## Zr4Ge2Bi(100) surface (Cmce)
r2SCAN results
surface energy per unit area: 0.65 J/m^2

## Sn2TeSe(100) surface (P2_1/c)
r2SCAN+rVV10 results
surface energy per unit area: 0.25 J/m^2

## BeFeSi(211) surface (I4mm), NM calculation
r2SCAN results
remark: may be polar
surface energy per unit area: 2.69 J/m^2

## HgIn6Te4 (P-1), (011) surface
r2SCAN+rVV10 results
surface energy per unit area: 0.41 J/m^2

## Ti12Pt2C6N5 (R-3m), (0001) surface
r2SCAN results
surface energy per unit area: 1.07 J/m^2

## Sn5Mg2Te8(01-15) surface (P-3m1)
r2SCAN results
surface energy per unit area: 0.16 J/m^2

## nickel(II) tungstate (NiWO4) (P2/c), (110) surface plane
r2SCAN+U results
surface energy per unit area: 1.00 J/m^2

## ZnPtCoTa(111) surface (F-43m)
r2SCAN results
surface energy per unit area: 2.39 J/m^2

## OsNiTa6(312) surface (Pm-3), NM calculation
r2SCAN results
surface energy per unit area: 3.00 J/m^2

## V5Si14(001) surface (C2)
r2SCAN results
surface energy per unit area: 0.57 J/m^2

## hexagonal yttrium(III) oxide(0001) surface (P-3m1)
r2SCAN results
surface energy per unit area: 0.91 J/m^2
measured: Y2O3 (cubic, Ia-3): mean surface energy 1.66 J/m² (surface enthalpy)

## La5Ge3(11-1) surface (C2/m)
r2SCAN results
surface energy per unit area: 0.85 J/m^2

## GaLa3N(130) surface (Cmcm)
r2SCAN results
surface energy per unit area: 0.68 J/m^2

## Zn3AsTe2(110) surface (Cc)
r2SCAN results
surface energy per unit area: 0.33 J/m^2

## Cr2B9P13(0001) surface (P3m1)
r2SCAN results
surface energy per unit area: 1.56 J/m^2

## La8Sc8SbAsSe12S8Br2 (P1), (10-1) surface
r2SCAN results
surface energy per unit area: 0.61 J/m^2